First-principles data

A freestanding sheet of Re2S2SeTe was studied in GGA-PBEsol, where its electronic DOS in a window of about ±0.2 eV centered on the Fermi energy equals 0.282 states/eV per atom.
Within HSE, tetragonal HfTiGe2O8 (space group I-4) (+1.6% isotropic strain within the (001) plane) is found to have a calculated smallest valence-to-conduction band gap at the same k-point of 4.170 eV and an optical transition energy (median) of 9.369 eV.